4H-SiC–amorphous Ta0.7Ca0.3O2.05 interface; r²SCAN with hybrid band edges (remark: a learned potential made the glass; this method failed a lab check: barrier for electrons); conduction band offset (CBO, Ta0.7Ca0.3O2.05 relative to 4H-SiC) 0.389 eV
Fm-3m ZrC(100) on P-4m2 AlInP2(100) [zincblende (110)]; r²SCAN+rVV10 (remark: this method failed a lab check: work of separation); work of interfacial separation 1.53 J m⁻²
amorphous HfO2/crystalline Ti3ZrN4 interface; r²SCAN with HSE06 band edges (remark: a learned potential made the glass; doubtful); barrier height ΦBp 4.502 eV
P21/c Co2Al9(101) on Fm-3m Li2O(111); r²SCAN+rVV10 with HSE06 band edges (remark: this method failed a lab check: a barrier's change between two metals on one substrate); barrier height ΦBn 3.06 eV; barrier height ΦBp 3.61 eV
Fm-3m TaN(100) on I-42d AgInTe2(001); r²SCAN+rVV10 (remark: this method failed a lab check: work of separation); work of interfacial separation 1.00 J m⁻²
orthorhombic YF3(010) grown on monoclinic SrBiO3(10-1); r²SCAN+rVV10 with HSE06 band edges; valence band offset Ev(YF3) − Ev(SrBiO3) -4.38 eV; conduction band offset Ec(YF3) − Ec(SrBiO3) 4.85 eV
trigonal SrZn2As2(0001) grown on trigonal Ge2Sb2Te5(0001); r²SCAN+rVV10 with HSE06 band edges; valence band offset Ev(SrZn2As2) − Ev(Ge2Sb2Te5) 0.45 eV; conduction band offset Ec(SrZn2As2) − Ec(Ge2Sb2Te5) 1.21 eV
Au in contact with AlAs(001); r2SCAN meta-GGA; γ_int 0.39 J m⁻²
Co(0001) in contact with Sn-terminated orthorhombic perovskite-structured SrSnO3(010); r²SCAN+rVV10; equilibrium interfacial distance d0 1.45 angstrom
ScSi(010)/Si(001) interface with Ge substituted for Si, areal density 1.69 × 10¹⁴ cm⁻²; HSE06 hybrid DFT (remark: an idealized interface; the same calculation in r2SCAN failed its lab check); E_seg (from bulk Si) -0.14 eV; segregation energy from bulk ScSi -0.08 eV; partition energy in ScSi relative to Si -0.06 eV
cubic AlAs(110) grown on cubic BeTe(110); r²SCAN+rVV10 (remark: this method missed its lab check); conduction band offset Ec(AlAs) − Ec(BeTe) -0.67 eV
cubic InSb(110) grown on tetragonal HgCdTe2(112) [zincblende (110)], coincidence cell 3; r²SCAN+rVV10 (remark: not checked against measurements); valence band offset Ev(InSb) − Ev(HgCdTe2) 0.28 eV; conduction band offset Ec(InSb) − Ec(HgCdTe2) 0.11 eV
film of trigonal Ho2O2Se(01-11) on cubic AgBr(111); r²SCAN+rVV10; work of interfacial separation 0.68 J m⁻²; shortest interatomic distance across the interface 2.25 angstrom; interface dipole potential -0.08 eV
cubic PrMg(100) contact on orthorhombic Ca2SiO4(100); r²SCAN+rVV10 with HSE06 band edges (remark: this method failed a lab check: a barrier's change between two metals on one substrate; 4f levels left out); barrier height ΦBn 0.92 eV; barrier height ΦBp 5.01 eV
orthorhombic BaTiO3(100) grown on hexagonal K3P(0001); r²SCAN+rVV10 with HSE06 band edges; valence band offset Ev(BaTiO3) − Ev(K3P) -3.08 eV; conduction band offset Ec(BaTiO3) − Ec(K3P) -0.44 eV
Ru(0001) in contact with orthorhombic perovskite-structured LaGaO3(120); r²SCAN+rVV10 with HSE06 band edges (remark: the interface didn't stay intact); barrier height ΦBn 2.42 eV
monolayer phosphorene on Pb(100); r²SCAN+rVV10 with HSE06 band edges (remark: this method failed a lab check: a barrier's change between two contacts, against spectra); barrier height ΦBn 0.374 eV; barrier height ΦBp 1.143 eV
tetragonal CuInS2(110) grown on tetragonal ZnGeP2(110); r²SCAN+rVV10 (remark: not checked against measurements); valence band offset Ev(CuInS2) − Ev(ZnGeP2) 0.13 eV; conduction band offset Ec(CuInS2) − Ec(ZnGeP2) -0.91 eV
CaTi0.75Ge0.25O3–SrSn0.5Ti0.5O3 heterointerface, strained to SrTiO3 (001); a dielectric-dependent hybrid + spin-orbit coupling; valence band offset Ev(CaTi0.75Ge0.25O3) − Ev(SrSn0.5Ti0.5O3) 0.338 eV; theoretical Eg(CaTi0.75Ge0.25O3) 4.046 eV; theoretical Eg(SrSn0.5Ti0.5O3) 5.305 eV
tetragonal CuInSe2(110) grown on tetragonal CuInS2(110); r²SCAN+rVV10 with HSE06 band edges; valence band offset Ev(CuInSe2) − Ev(CuInS2) 0.30 eV [lab value: the interface of CuInS2 with CuInSe2 (chalcopyrite): valence band offset 0.87 eV (in size, XPS)]
amorphous Al2O3/crystalline RuW interface; r²SCAN with HSE06 band edges (remark: a learned potential made the glass; doubtful); barrier height ΦBp 3.993 eV
GaN–amorphous AlScO3 interface; dielectric-dependent PBE0 (remark: a learned potential made the glass); theoretical Eg of the dielectric 6.533 eV
hexagonal Pt2B(0001) contact on cubic TaRuSb(110); r²SCAN+rVV10 with HSE06 band edges (remark: this method failed a lab check: a barrier's change between two metals on one substrate); barrier height ΦBn 0.58 eV; barrier height ΦBp 0.67 eV
YZn3 in contact with InAlAs2(110); r²SCAN with HSE06 band edges (remark: this method failed its lab check); barrier height ΦBn 0.39 eV; barrier height ΦBp 0.97 eV